First-principles data

Measurements on MnO2 (P42/mnm) find a density of 5.026 g/cm³ (pyrolusite, specific gravity) and a cohesive energy of 4.4716 eV per atom (tetragonal, 0 K). When rutile manganese dioxide is calculated with r2SCAN, the density ρ is 5.25 g/cm³, the formation energy with respect to competing phases is -98 meV/atom and the atomisation energy per atom is 4.98 eV/atom.

When Cu2TiO4F2 (space group C2/c) (no spin) is calculated with r2SCAN, the density ρ is 3.84 g/cm³ and the atomisation energy per atom is 4.60 eV/atom.

We ran r2SCAN on Mn3FeGe3 (space group #3) and found that its density ρ is 7.39 g/cm³, its formation energy with respect to competing phases is 59 meV/atom, its atomisation energy per atom is 3.81 eV/atom and its density of states at the Fermi level is 0.46 per eV per atom.

We ran r²SCAN+rVV10 on Hf3O5(O2) (space group #11) and found that its density ρ is 9.59 g/cm³, its formation energy with respect to competing phases is 123 meV/atom and its atomisation energy per atom is 7.36 eV/atom.

When Rb2MgBr4 (space group #139) is calculated with r²SCAN+rVV10, the density ρ is 3.66 g/cm³, the formation energy with respect to competing phases is 8 meV/atom and the atomisation energy per atom is 3.23 eV/atom.

We ran r2SCAN on W2NiCu (space group I-4m2) and found that its density ρ is 14.99 g/cm³, its formation energy with respect to competing phases is 376 meV/atom, its atomisation energy per atom is 5.77 eV/atom and its density of states at the Fermi level is 1.07 per eV per atom.

When TiMo4Ga2 (space group #6) is calculated with r2SCAN, the density ρ is 8.95 g/cm³, the formation energy with respect to competing phases is 5 meV/atom, the atomisation energy per atom is 4.97 eV/atom and the density of states at the Fermi level is 0.39 per eV per atom.

We ran r2SCAN on LuPd2 (space group #227) and found that its density ρ is 11.91 g/cm³, its atomisation energy per atom is 4.98 eV/atom and its density of states at the Fermi level is 0.465 per eV per atom.

We ran r2SCAN on YIn2N3 (space group Pmn21) and found that its density ρ is 6.50 g/cm³, its formation energy with respect to competing phases is 35 meV/atom, its atomisation energy per atom is 4.57 eV/atom and its density of states at the Fermi level is 0.01 per eV per atom.

When BaMo2O6 (space group #83) is calculated with r2SCAN, the density ρ is 5.93 g/cm³, the formation energy with respect to competing phases is 68 meV/atom, the atomisation energy per atom is 5.85 eV/atom and the density of states at the Fermi level is 0.18 per eV per atom.

We ran r²SCAN+rVV10 on Sc2Sn2O5 (space group #54) and found that its density ρ is 5.08 g/cm³, its formation energy with respect to competing phases is 85 meV/atom and its atomisation energy per atom is 6.03 eV/atom.

We ran r²SCAN+U on LaCoInO5 (space group #55) and found that its density ρ is 6.28 g/cm³ and its formation energy with respect to competing phases is 240 meV/atom.

When Sn3MoO6 (space group #14) is calculated with r²SCAN+rVV10, the density ρ is 6.26 g/cm³, the formation energy with respect to competing phases is 21 meV/atom, the atomisation energy per atom is 5.15 eV/atom and the density of states at the Fermi level is 0.04 per eV per atom.

When La2SbO5 (space group #2) is calculated with r²SCAN+rVV10, the density ρ is 6.29 g/cm³, the formation energy with respect to competing phases is 74 meV/atom and the atomisation energy per atom is 6.17 eV/atom.

We ran r2SCAN on W6B (space group #38) and found that its density ρ is 18.02 g/cm³, its formation energy with respect to competing phases is 148 meV/atom, its atomisation energy per atom is 7.68 eV/atom and its density of states at the Fermi level is 0.36 per eV per atom.

When MgFeGa (space group #63) is calculated with r2SCAN, the density ρ is 5.40 g/cm³, the formation energy with respect to competing phases is 7 meV/atom, the atomisation energy per atom is 3.21 eV/atom and the density of states at the Fermi level is 0.40 per eV per atom.

When CoIn2AlO6 (space group #38) is calculated with r2SCAN, the density ρ is 6.12 g/cm³, the formation energy with respect to competing phases is 74 meV/atom and the atomisation energy per atom is 5.03 eV/atom.

When Na6Mn2GaO3F7 (space group #156) is calculated with r²SCAN+U, the density ρ is 3.48 g/cm³ and the formation energy with respect to competing phases is 24 meV/atom.

We ran r2SCAN on arsenic pentafluoride (AsF5) (space group #194) and found that its density ρ is 3.19 g/cm³, its formation energy with respect to competing phases is -335 meV/atom and its atomisation energy per atom is 3.43 eV/atom.

When Y6CrGe (space group #12) is calculated with r2SCAN, the density ρ is 4.70 g/cm³, the formation energy with respect to competing phases is 82 meV/atom, the atomisation energy per atom is 4.24 eV/atom and the density of states at the Fermi level is 0.72 per eV per atom.

We ran r2SCAN on silver orthovanadate (Ag3VO4) (space group #31) and found that its density ρ is 6.20 g/cm³ and its formation energy with respect to competing phases is 22 meV/atom.

We ran r2SCAN on ZrIn (space group #123) and found that its density ρ is 7.80 g/cm³, its atomisation energy per atom is 4.48 eV/atom and its density of states at the Fermi level is 0.577 per eV per atom.

We ran r2SCAN on Ta2Fe3Cu (space group P63/mmc) and found that its density ρ is 12.35 g/cm³, its atomisation energy per atom is 5.67 eV/atom and its density of states at the Fermi level is 0.764 per eV per atom.

We ran r2SCAN on In2Hf2(Se2)(P2Se6)Se4 (space group P-1) and found that its density ρ is 5.40 g/cm³, its formation energy with respect to competing phases is 42 meV/atom and its atomisation energy per atom is 3.76 eV/atom.